Q: What does r²SCAN give for MgHg2ZnSe4 (R3m, no. 160) ([0001] axis strained by +2.4%, remaining dimensions unchanged)?
A: The lowest optical phonon at the zone centre (negative if imaginary) is 20.84 cm⁻¹.

Task: estimate the r²SCAN result for HfZrO4 (Pmn21) (-1.5% uniaxial strain along [100]).
Answer: lowest optical phonon at the zone centre (negative if imaginary) 93.79 cm⁻¹, mean electronic relative permittivity 5.550 and long-wavelength refractive index (mean over directions) 2.356

Task: estimate the PET-OMat-S (machine-learned potential) result for Li2VI3F (Immm, no. 71).
Answer: lowest optical phonon at the zone centre (negative if imaginary) -171.8 cm⁻¹

Task: estimate the PBEsol result for stannite Cu2ZnSiTe4 (I-42m) (-0.75% uniaxial strain along [110]).
Answer: lowest optical phonon at the zone centre (negative if imaginary) 52.02 cm⁻¹

Q: What does r²SCAN give for In2Ga5P7 (R3m, no. 160)?
A: The lowest optical phonon at the zone centre (negative if imaginary) is 39.18 cm⁻¹.

Task: estimate the r²SCAN result for Cs3TlF4 (R3m, no. 160).
Answer: lowest optical phonon at the zone centre (negative if imaginary) 34.62 cm⁻¹

Q: What does rVV10 give for AlClBrI (P21/m, no. 11)?
A: The lowest optical phonon at the zone centre (negative if imaginary) is 19.46 cm⁻¹.

Task: estimate the PBEsol result for MoAlSi (Fdd2, no. 43).
Answer: lowest optical phonon at the zone centre (negative if imaginary) 150.2 cm⁻¹, electron-phonon coupling constant λ 0.325 and electrons' mean free path at 300 K 5.198 nm